First-principles data

Within r2SCAN meta-GGA, orthorhombic radium scandium aluminum oxide Ra2ScAlO5 (Imma) is found to have a net magnetization of 0.00 μB per atom.